With r²SCAN, we obtain for YHO (space group R-3m, #166) an energy of the self-trapped hole level above the valence band maximum of 2.53 eV and a STH binding energy of 0.439 eV.
Calculations on the (11-1) face of HgCu2SiTeS3 (space group Cm, #8) with r²SCAN (remark: may be polar) yield a surface energy per unit area of 0.41 J m-2.